Simulation summary

formula  space group  method  shear modulus [GPa]  Young's modulus [GPa]  measured
AlB2Cr3  Pmmm  r2SCAN  172  396  -
BaGa2Se4  Cccm  r2SCAN  17  43  -
lithium metatitanate  Fddd  r2SCAN  83  204  -
Cs2CrF5  P4/mmm  r2SCAN+U  15.9  40  -
Zn8(ClO4)(NO3)15  R3  r2SCAN+rVV10  11  28  -
β-ZrSi  Cmcm  PBE  92.8  229  -
BaNd2NiO5  Immm  r2SCAN+rVV10  65  168  -
Y2Ni2Ga  Immm  r2SCAN  37  99  -
Te4O11F2  C2  r2SCAN  93  221  -
Zr2Al3C4  P63/mmc  r2SCAN  162  384  Zr2Al3C4 (P63mc): shear modulus = 152 GPa (ceramic), Young's modulus = 362 GPa (ceramic)
thallium chloride  P213  r2SCAN+rVV10  3  8  TlCl (CsCl type, Pm-3m): shear modulus = 9.43 GPa (298 K, Hill average from single-crystal constants, ultrasonic pulse); TlCl (Pm-3m): Young's modulus = 25 GPa
rock-salt BaO  Fm-3m  r2SCAN  37  96  shear modulus = 36.7 GPa